{"formula": "O vacancy with added NH near the a-HfO2/a-In2O3 interface", "case": "in the amorphous In2O3, 0.6 Å away from interface 1", "xc": "HISS", "remark": "one site in one model; one charge is only metastable; the glass itself may hold the carrier; includes a wider rearrangement of the stack; the same calculation in HSE06 missed its lab check", "E(+2/+1) − E_V, with E_V of amorphous In2O3 [eV]": 3.20}